DFT results

formula  case  theory  remark  relative electronic energy of TS1 (Si–F bond forming, separated reactants = 0) [kJ mol⁻¹]  TS4 electronic energy relative to infinitely separated reactants (Si-O bond scission) [kJ mol⁻¹]
HF2⁻-mediated Si–O bond scission in the SiO2 model cluster SiF3-OSi(OSiH3)3 in water  3 further explicit waters, etchant at 1 mol/L, associative path  ωB97M-V/SMD//B3LYP-D4  this method missed its lab check; no saddle was found, so a constrained structure stands in for it  -38.0  -108.1